When Ir(001) on MgO(001) (rock salt structure) is calculated with r2SCAN+rVV10 (remark: this method failed a lab check: a work of adhesion's change between two substrates), the W_sep is 1.16 J/m², the adhesion energy W_ad (capped at twice the metal's surface energy) is 1.16 J/m² and the equilibrium contact angle is 132 °. When the hexagonal Ti2AlC(0001)/monoclinic Cu2GeSe3(010) interface is calculated with r2SCAN+rVV10 (remark: this method failed a lab check: work of separation), the W_sep is 3.45 J/m². We ran r2SCAN+rVV10 on P21/c NdPO4(001) on Pmn21 Ag3PS4(100) and found that its W_sep is 0.78 J/m², its shortest nearest-neighbour distance across the interface is 2.39 Å and its interface dipole is -0.40 eV. We ran r2SCAN+rVV10 on the orthorhombic Ag2SeO4(011)/tetragonal LaOF(100) interface and found that its W_sep is 1.20 J/m², its shortest nearest-neighbour distance across the interface is 2.11 Å and its interface dipole is 2.31 eV.